Simulation summary

r2SCAN predicts that CaRhP (I4_1md, no. 109) has a reflectance at 450 nm of 50 %, a reflectance at 550 nm of 51 %, a reflectance at 633 nm of 51 % and a reflectance at 650 nm of 51 %. r²SCAN+rVV10 gives C13H12Cl2N4OPb (P-1, no. 2) an electric field gradient V_zz at Pb of 6.57 ×10²¹ V/m², a Pb-site field-gradient asymmetry parameter of 0.38, an electric field gradient V_zz at O of -14.7 ×10²¹ V/m², an O-site field-gradient asymmetry parameter of 0.32, a magnitude of the O quadrupole coupling constant of 9.11 MHz and a highest O NQR frequency of 2.68 MHz.